{"compound": "Rb2TeBr2Cl2I2", "space_group": "C2/m", "method": "DFT (r2SCAN)", "calculated smallest valence-to-conduction band gap at the same k-point [eV]": 2.353}
{"compound": "Ba4TiRu3O12", "space_group": "R-3m", "system": "pressure: 2.5 GPa", "method": "DFT (PBEsol)", "calculated energy gap [eV]": 0.00}
{"compound": "vanadium dioxide(R)", "system": "sheared by +1.12% between the [110] and [001] axes", "method": "AM05", "magnetization M [μ_B/atom]": 0.33}
{"compound": "MnAu2Ga", "space_group": "Fm-3m", "method": "hybrid DFT (HSE06)", "magnetization M [μ_B/atom]": 1.09}
{"compound": "NaGaS2", "space_group": "I-42d", "system": "with the lattice vectors of AgGaS2", "method": "DFT (PBEsol)", "CBM effective mass [mₑ]": 0.31}
{"compound": "CO2", "space_group": "P42/mnm", "method": "DD-RSH-CAM", "calculated energy gap [eV]": 11.97}
{"compound": "Ta2NbMo5", "space_group": "I4/mmm", "method": "PET-MAD-S 1.6 (machine-learned potential)", "elastic stiffness constant C44 [GPa]": 73.13, "Voigt-Reuss-Hill Poisson ratio ν_VRH": 0.293, "polycrystalline P-wave velocity [km/s]": 4.903, "transverse acoustic velocity vT in polycrystalline form [km/s]": 2.653, "elastic Debye temperature θD [K]": 346.3}
{"compound": "In3Y4BN8", "space_group": "P3m1", "system": "pressure: 5 GPa", "method": "hybrid DFT (HSE06)", "calculated smallest valence-to-conduction band gap at the same k-point [eV]": 1.208}
{"compound": "PdNi2Ge4", "space_group": "R-3m", "method": "DFT (PBEsol)", "density of states N(E) averaged over approximately EF ± 0.2 eV [states/eV per atom]": 0.337}
{"compound": "MnIrP", "space_group": "P-62m", "method": "DFT (r2SCAN)", "volumetric mass density [g cm⁻³]": 11.25, "mean NN distance [angstrom]": 2.398, "a [angstrom]": 6.179, "c [angstrom]": 3.724, "average distance from the Ir site to its 4 nearest neighbors [angstrom]": 2.390}
{"compound": "Ta8Mo", "space_group": "I4/mmm", "method": "DFT (PBEsol)", "minimum optical phonon frequency ω_min at the Γ point (imaginary modes negative) [1/cm]": 80.96}
{"compound": "gallium(III) selenide (Ga2Se3)", "space_group": "P61", "system": "-0.5% equibiaxial strain in (10-10)", "measured": "unstrained Ga2Se3 (α, sphalerite, F-43m): smallest direct gap 2.1 eV", "method": "hybrid DFT (HSE06)", "calculated smallest valence-to-conduction band gap at the same k-point [eV]": 1.976, "total energy per atom referenced to zero strain [meV/atom]": 0.397, "average in-plane stress (σxx + σyy)/2 (tensile > 0) [GPa]": -0.412}